First-principles data

Compound & Symmetry & Method & r²SCAN bandgap including SOC [eV] & observed \\
\hline
monoclinic CsInTe$_2$ & No. 15 & r2SCAN+SOC & 1.73 & CsInTe2 (I4/mcm): band gap 2.16 eV \\
monoclinic Cl$_6$Cs$_2$Cu$_2$Pb & No. 12 & r2SCAN+SOC & 1.80 & - \\